According to DFT (r2SCAN), Br at a vacancy trap on the Al sublattice of scandium trialuminide (Al3Sc) (Pm-3m, No. 221) (bromine with 4 Sc and 8 Al in its coordination shell) has a net Bader charge of bromine of -0.96 e and a bromine atomic volume V from Bader partitioning of 23.4 Å3.
At the r2SCAN on r2SCAN+rVV10 geometries level, a Br atom (bonded to O and Zr of the surface) of reacted Br2 (split into Br (on Zr) and Br (on O and Zr)) on clean m-ZrO2(-111) (surface concentration Γ = 0.75 nm⁻²) (remark: other products may be lower) shows a ground-state q_Bader(Br) of 0.25 e.